First-principles data

## Na₂PtI₆ (R3̄, #148), +1.5% uniaxial strain parallel to [112̄0]
HSE06+D3(BJ) results
lowest zone-center optical phonon frequency (negative if imaginary): 38.41 1/cm

## Ag2Al2S3Te (C2)
r²SCAN results
cell volume per atom: 23.3 Å³/atom

## Ba₂TiSnO₆ (Fm3̄m, #225)
DD-PBE0 results
computed bandgap: 4.96 eV

## MnCo (Pmma, #51), +1% (001) biaxial strain
PBEsol results
remark: without LO-TO splitting
highest Γ-point phonon frequency: 304 1/cm

## WAuNi₂ (I4̄m2, #119)
PBEsol results
compression modulus: 257 GPa

## Au₄AgIn (C2/m, #12), -0.8% uniaxial strain parallel to [001]
HSE06 results
lowest zone-center optical phonon frequency (negative if imaginary): 40.87 1/cm

## Ge₂C (I4̄m2, #119)
PBEsol results
cell volume per atom: 15.0 Å³/atom

## V₅Pd (Cmmm, #65), at a pressure of 4.5 GPa
MEAM (force field) results
remark: doubtful: it relaxed to a cell whose proportions differ from the given one's by over 8%
lowest zone-center optical phonon frequency (negative if imaginary): 141.5 1/cm

## Cd3Mn2SeTe4 (I-4m2)
r²SCAN results
remark: not the ground state
effective mass of electrons: 0.09 m₀

## ScGaAlN₃ (Imm2, #44)
HSE06 results
computed minimum direct band gap: 3.366 eV

## Sr₂ZnO₂I₂ (C2/m, #12)
r²SCAN results
lowest zone-center optical phonon frequency (negative if imaginary): 52.41 1/cm
⟨ε∞⟩: 3.953
direction-averaged n(0): 1.988

## ScInAl₂N₄ (C2/m, #12)
PBEsol results
remark: without LO-TO splitting
highest Γ-point phonon frequency: 652 1/cm